Calculations on wurtzite BeTe (space group P63mc) with HSE06 yield a computed least direct gap of 3.54 eV. Experimentally, BeTe (F-43m) has a smallest direct gap of 4.2 eV.

With HSE06, we obtain for CdIn2SnN4 (space group I-42m, No. 121) a computed least direct gap of 0.53 eV and a computed band gap with spin-orbit coupling of 0.53 eV.

With r²SCAN, we obtain for Ba2Ag2Te3 (space group R-3m, No. 166) a computed least direct gap of 1.75 eV.

Calculations on Cd7(SH)S6Cl (space group P21/m, No. 11) with HSE06+D3 yield a computed least direct gap of 2.42 eV, a computed band gap with spin-orbit coupling of 2.41 eV, a density of 4.58 g/cm³ and an energy above competing phases of 18 meV/atom.

With HSE06, we obtain for HgCdP4 (space group P21/c) a computed least direct gap of 1.05 eV and a computed band gap with spin-orbit coupling of 0.96 eV.

With HSE06, we obtain for InSe (space group Pnnm, No. 58) a computed least direct gap of 1.87 eV and a computed band gap with spin-orbit coupling of 1.16 eV. Measurements on InSe (layered) find a smallest direct gap of 1.42 eV (optical). Measurements on InSe (γ, R3m) find a band gap of 1.26 eV (single crystal, 300 K, direct).

Calculations on Cd7Zn2S8Cl2 (space group P-4m2, No. 115) with HSE06 yield a computed least direct gap of 2.49 eV.

With r²SCAN+rVV10, we obtain for Ba9Bi2S6 (space group P-31m, No. 162) a computed least direct gap of 0.57 eV.